[Y(SO4)2(H2O)7]⁻(aq), capped square antiprismatic, singlet, ligand bound by 2 sulfuryl O; ligand, in any protonation state: sulfate by ωB97M-V/SMD//B3LYP-D4 with no outer waters → partial charge on Y from IAO population analysis 1.38 e, avg. IAO charge on a bound SO4 ligand -1.56 e, average intrinsic atomic orbital (IAO) charge per coordinated water molecule 0.11 e, most positive IAO partial charge among the hydrogen atoms 0.426 e